DFT results

Vacancy-mediated migration of Pt in Hf in P6_3/mmc (replacing hafnium, with a hafnium-site vacancy as its partner) was studied in r2SCAN (remark: not checked against measurements), where its migration barrier (within the (001) plane) equals 0.88 eV, its upper bound on the migration barrier (in all three dimensions) equals 0.97 eV, its top of the highest hop in which the guest moves (above the lowest guest-vacancy pair) equals 0.88 eV and its solute-vacancy binding energy (positive if they attract) equals 0.16 eV.
Within PBEsol on r2SCAN geometries, vacancy-mediated migration of Rh in VN in P-6m2 (replacing vanadium, with a vanadium-site vacancy as its partner) (remark: not checked against measurements; activation energies built on it missed their lab check) is found to have a migration barrier (within the (001) plane) of 3.11 eV, a upper bound on the migration barrier (in all three dimensions) of 3.11 eV and a top of the highest hop in which the guest moves (above the lowest guest-vacancy pair) of 3.08 eV.
Vacancy-mediated migration of Ca in Nb4N3 in I4/mmm (replacing niobium, with a niobium-site vacancy as its partner) was studied in r2SCAN (remark: not checked against measurements; activation energies built on it missed their lab check), where its migration barrier (within the (001) plane) equals 3.55 eV, its upper bound on the migration barrier (in all three dimensions) equals 4.71 eV and its top of the highest hop in which the guest moves (above the lowest guest-vacancy pair) equals 3.35 eV.
Within PBEsol on r2SCAN geometries, Os migration by the vacancy mechanism in ZrN in Fm-3m (on Zr's site, paired with a vacancy of Zr) (remark: not checked against measurements; a structure wasn't relaxed in its final electronic state; activation energies built on it missed their lab check) is found to have a migration barrier (in all three dimensions) of 3.26 eV and a top of the highest hop in which the guest moves (above the lowest guest-vacancy pair) of 3.29 eV.
Within HSE06, Pd hopping between interstitial positions in argutite (GeO2) (path: the lowest for long-range travel along one line, charge 0) (remark: not checked against measurements) is found to have a migration barrier of 0.22 eV.
Within RPBE on r2SCAN geometries, Al migration by the interstitial mechanism in IrSi in Pnma (axes b < a < c) (remark: not checked against measurements) is found to have a migration barrier (along [010]) of 0.48 eV, a migration barrier (within the (100) plane) of 0.76 eV, a migration barrier (in all three dimensions) of 1.34 eV and a solution energy at the highest saddle (against bulk Al) of 1.66 eV.
Within optB86b-vdW on r2SCAN geometries, Be hopping between interstitial positions in HfB2 in P6/mmm (remark: not checked against measurements) is found to have a migration barrier (within the (001) plane) of 1.43 eV, a upper bound on the migration barrier (in all three dimensions) of 1.67 eV, an energy of the true interstitial above the lowest form, where it takes a host atom's site of 0.38 eV and a migration barrier as a true interstitial, never resting on a host atom's site of 1.05 eV.
Cd hopping between interstitial positions in TiSi2 in Fddd (lattice parameters a < b < c) was studied in PBEsol on r2SCAN geometries (remark: not checked against measurements), where its migration barrier (along [100]) equals 0.86 eV, its migration barrier (in all three dimensions) equals 1.09 eV and its solution energy at the highest saddle (against bulk Cd) equals 5.36 eV.
Vacancy-mediated migration of Ga in Os in P6_3/mmc (replacing osmium, with an osmium-site vacancy as its partner) was studied in RPBE on r2SCAN geometries (remark: not checked against measurements), where its migration barrier (within the (001) plane) equals 2.90 eV, its upper bound on the migration barrier (in all three dimensions) equals 2.98 eV, its top of the highest hop in which the guest moves (above the lowest guest-vacancy pair) equals 0.53 eV and its solute-vacancy binding energy (positive if they attract) equals 0.53 eV.
Within PBEsol, diffusion of the pair of substitutional Al and a vacancy on Si sites along the Σ3 (111)[1-10] symmetric tilt grain boundary in fluorite NiSi2 (remark: not checked against measurements) is found to have a migration barrier (along [1-10]) of 1.34 eV, a migration barrier (along [11-2]) of 1.34 eV, a migration barrier in the easiest direction minus the bulk's of 0.04 eV and a migration barrier in the easiest direction minus the bulk's, plus the segregation energy of 1.23 eV.
Within RPBE on r2SCAN geometries, vacancy-mediated migration of Si in IrAl in Pm-3m (replacing aluminum, with an aluminum-site vacancy as its partner) (remark: not checked against measurements; an upper bound; activation energies built on it missed their lab check) is found to have a migration barrier (in all three dimensions) of 2.26 eV and a top of the highest hop in which the guest moves (above the lowest guest-vacancy pair) of 1.50 eV.
Within PBEsol, interstitial diffusion of Cu along the (11-22) twin boundary of WC-type TaN (remark: not checked against measurements) is found to have a migration barrier (along [1-100]) of 2.92 eV and a migration barrier (along [11-2-3]) of 0.51 eV.
Within optB86b-vdW on r2SCAN geometries, vacancy-mediated migration of Ca in TiN in Fm-3m (replacing titanium, with a titanium-site vacancy as its partner) (remark: not checked against measurements; activation energies built on it missed their lab check) is found to have a migration barrier (in all three dimensions) of 3.74 eV and a top of the highest hop in which the guest moves (above the lowest guest-vacancy pair) of 3.18 eV.
Vacancy-mediated migration of Ir in V2N in P-31m (replacing vanadium, with a vanadium-site vacancy as its partner) was studied in PBEsol on r2SCAN geometries (remark: not checked against measurements; activation energies built on it missed their lab check), where its migration barrier (within the (001) plane) equals 2.79 eV, its upper bound on the migration barrier (in all three dimensions) equals 3.51 eV and its top of the highest hop in which the guest moves (above the lowest guest-vacancy pair) equals 2.26 eV.